First-principles data

Q: What does HSE06 give for C on Si's site with added H near the interface of SiO2 on 4H-SiC(11-20) (2.3 Å into the 4H-SiC from interface 1) (remark: one site in one model)?
A: The net spin moment (charge state 0) is 1 μB and the largest Hirshfeld spin of one atom, on C (charge state 0) is 0.43 μB.

Task: estimate the HSE06 result for an N dangling bond (backed by three Ga) with S in place of the N near the interface of SiO2 on the polar faces of Al0.25Ga0.75N (1.1 Å into the Al0.25Ga0.75N from interface 2, the N face, (000-1), of Al0.25Ga0.75N against SiO2) (remark: one site in one model).
Answer: net spin moment (charge state 0) 0.00 μB, length of the S atom's shortest bond, to Ga (charge state 0) 2.192 Å and intrinsic atomic orbital (IAO) charge of the S atom (charge state 0) -0.15 e

Q: What does HSE06 give for In vacancy close to the In0.5Ga0.5As(110)/Al2O3 interface (distance 7.0 Å into In0.5Ga0.5As from interface 2, (110) lower face of In0.5Ga0.5As meeting Al2O3, site coordinated by 4 As) (remark: one site in one model; the defect moves or rebonds away from this site)?
A: The net spin moment (charge state +2) is 1 μB, the shortest distance across the vacancy, As-As (charge state +2) is 2.49 Å and the largest Hirshfeld spin of one atom, on Ga (charge state +2) is 0.39 μB.

Q: What does HSE06 give for interstitial O near the SiO2/Si0.75Ge0.25(001) interface, with the Si0.75Ge0.25 strained to Si (1.8-Å depth in Si0.75Ge0.25 relative to interface 1, 2 Si first neighbours at q = 0 versus 2 at q = -2) (remark: one site in one model; the defect moves or rebonds away from this site)?
A: The net spin moment (charge state 0) is 0.00 μB, the length of the O atom's shortest bond, to Si (charge state 0) is 1.613 Å and the intrinsic atomic orbital (IAO) charge of the O atom (charge state 0) is -0.91 e.